Calculated properties

Mg on Ta's site in amorphous Ta75Si25 (mean over sites) was studied in DFT-r2SCAN (remark: not checked against measurements; a learned potential made the glass; some hops end in hardly any well; sites were chosen for an easy hop of the host's atom), where its migration barrier into a neighboring Ta vacancy equals 0.17 eV and its difference in vacancy-mediated diffusion activation energy from Ta self-diffusion, taken as barrier difference less vacancy binding energy equals -0.70 eV.